Computed values

aqueous [MoO(OH)4]⁻ + HF ⇌ [MoOF(OH)3(H2O)]⁻; ωB97M-V/SMD//B3LYP-D4 with 12 explicit outer waters (remark: not checked against measurements, and ωB97M-V/SMD's mean absolute error on binding constants is 2.5 log units); log_10 K (25 °C) 4.5; standard reaction Gibbs energy at 25 °C -25.6 kJ/mol
H loss from SiH4* to give SiH3* and H* on the Si-terminated (112) facet of tetragonal-phase MoSi2 already carrying 16.9 F adatoms per nm², cell cross-section 1.24 nm^2; harmonic transition-state theory on optB88-vdW//rev-vdW-DF2 (remark: the same calculation in rev-vdW-DF2 missed its lab check on clean surfaces' barriers; the surface itself rearranges; the layer rearranges into a higher form than its reference, and a lower one may exist; the layer has a lower arrangement that the search missed; may include a further rebuilding of the surface); log₁₀(k_−1/s⁻¹), reverse step, per site with θ = 1 for each reacting adsorbate, T = 300 °C 3.5
amorphous In-Ga oxide (In:Ga = 1:5), Ga atom (with a share of the trapped electrons; neighbours O at 1.94, 1.99 and 2.13 Å; nearest metal Ga at 2.92 Å; 1.89 Å from the defect) at an O vacancy (charge 0; the missing O was bonded to 3 Ga; nearest metals Ga at 1.9 Å, Ga at 2.2 Å, Ga at 2.4 Å, Ga at 2.6 Å and Ga at 3.9 Å); DFT-r2SCAN (remark: a learned potential made the glass); change in atomic-sphere s occupancy Δns (same atom, with the defect minus without) 0.23
parallel bilayer of MoSi2N4 with its upper layer shifted 1/6 of the cell's long diagonal from AbBcBbA AbBcBbA stacking, under a vertical pressure of 1 GPa, sites lettered from the bottom, anions in capitals, AbBcBbA BcCaCcB is at 1/3; r2SCAN+rVV10 (remark: not checked against measurements); energy (enthalpy) relative to AbBcBbA BcCaCcB stacking 48.82 meV per unit cell; interlayer gap Δz between the interfacial atomic planes 3.137 Å; Δφ (electrostatic potential in vacuum, above minus below) 34.9 mV
amorphous InGaZnO4 with 6.9 OH per nm², band of the bend of OH bonded to Ga and In (the highest in wavenumber of 4 such; one mode per cell) at the reacting site before the step O-H* + WF6 → O-WF5* + HF, 1.2 nm² cell; DFT-PBEsol (remark: such values missed their lab check in r2SCAN+rVV10; one small patch, and a learned potential made the glass); harmonic frequency 1073 cm^-1
AlN, Ca_Al–S_N center, most stable geometry for each charge state; DFT-HSE06 (remark: not checked against measurements); relaxation volume of the defect with charge 0 23.9 Å³; rate of change of formation energy with (001) in-plane biaxial tensile strain at charge 0 -573 meV/%; dE_f/dε (uniaxial stress ∥ [100], tensile ε > 0, q = 0) -203 meV/%
bare tetragonal SrTiO3(001), TiO2-ended, ordered monolayer of the alcohol C18H38O (R-OH → RO* + H*, R = octadecyl, H* on a surface anion), 4.95 × 10¹⁴ molecules/cm², 3 per cell; rev-vdW-DF2 (remark: protons moved, so the layer isn't quite the equation's product); number of gauche defects in the chains 0 per cell; average number of bonds to the surface 1 per molecule; average O–Ti bond length (molecule–surface) 1.99 Å
reaction of adsorbed Al(CH3)3I with adsorbed MoO2I to form adsorbed Al(CH3)2I and MoO2(CH3)I on Mo(111); optB88-vdW//rev-vdW-DF2 (remark: the same calculation in rev-vdW-DF2 missed its lab check; a pose with a barely broken bond is lower; the path may rise further; only an estimate, as no saddle converged); energy barrier measured from the isolated adsorbed reactants 1.05 eV
Ni3Si (space group Pm-3m), Mn on Ni's site; DFT-r2SCAN (remark: not checked against measurements); solution energy of Mn relative to bulk Mn and bulk Ni 0.10 eV
the gas-phase ion-pair formation e⁻ + Hf(OMe)3(OSiMe3) → Hf(OMe)2(OSiMe3)⁺ (rearranged) + OCH3⁻ + e⁻; B2GP-PLYP-D3(BJ)//ωB97X-D3(BJ) (remark: not checked against measurements); thermodynamic threshold energy at 0 K 9.24 eV
an O vacancy with added 2 H near the interface of monoclinic HfO2(001) on amorphous SiO2, 2.5 Å into the monoclinic HfO2 from interface 1; DFT-HSE06 (remark: one site in one model; the passivant doesn't stay bonded at the defect; its depth differs with its charge; not checked against measurements); binding energy (positive if bound) relative to 2 separate atoms of interstitial H 4.7 Å into the monoclinic HfO2 (Fermi level at the VBM of monoclinic HfO2) -0.02 eV
reaction 3 TiSi(s) + SiH3CH3(g) → 2 TiSi2(s) + TiC(s) + 3 H2(g); rev-vdW-DF2 (remark: not checked against measurements); electronic energy change of the reaction, ΔE -0.01 eV; ΔG at 200 °C with each gas at 1 bar -1.32 eV; ΔG at 300 °C with each gas at 1 bar -1.52 eV; ΔG at 400 °C with each gas at 1 bar -1.72 eV
α-cristobalite SiO2(101) slab bearing 4.9 single silanols (≡Si-OH) per square nanometer of surface, band of the B-O stretch of O bonded to B and Hf (mixed with the B-O stretch of O bonded to B and Si; one mode per cell) at the reacting site after the step B-O-H* + Hf(NMe2)4 → B-O-Hf(NMe2)3* + HNMe2 (earlier: BCl3 binds at O-H and loses Cl as HCl, then H2O replaces the grafted group's Cl with OH, releasing HCl (twice)), supercell cross-section 1.6 nm²; r2SCAN+rVV10 (remark: not checked against measurements; the product may have lower forms); IR intensity per cell with the field normal to the surface 160 km/mol
reaction Cu(vtms)* → Cu* + vtms* on Al/Cu-terminated θ-CuAl2(101), vtms: vinyltrimethylsilane, SiC5H12; rev-vdW-DF2 (remark: this method missed its lab check; the saddle has no imaginary mode on a rigid slab); forward barrier Ea,fwd, referenced to the adsorbed reactant 0.39 eV
Sn-alloyed polar Pca2₁ ZrO2 with Sn on 6.25% of cation sites, (111) thin film under 0% epitaxial strain, equal biaxial, one Zr30Sn2O64 SQS supercell, single-domain, Cartesian 1 along the longest lattice vector of the polar cell, 3 along +P with fluorite as the zero of polarization; DFT-r2SCAN (remark: not checked against measurements); elastic stiffness constant C11 292 GPa; elastic stiffness constant C22 373 GPa; elastic stiffness constant C33 365 GPa; elastic stiffness constant C23 114 GPa; elastic stiffness constant C13 71 GPa; elastic stiffness constant C12 108 GPa
gaseous CHFClI, name: chlorofluoroiodomethane; ωB97M-V//ωB97X-D3(BJ); I 5p contribution to the orbital occupied by the extra electron in the fragmented anion 96 %; √⟨r²⟩ for the orbital holding the added electron in the fragmented anion 1.7 Å